DFT results

Task: estimate the LDA+U result for ZnHgSSe (Cc, no. 9) (remark: doubtful: it includes the strain energy of another functional's geometry).
Answer: energy of mixing from Hg2SSe and Zn2SSe in the I-42d structure 6.436 meV/atom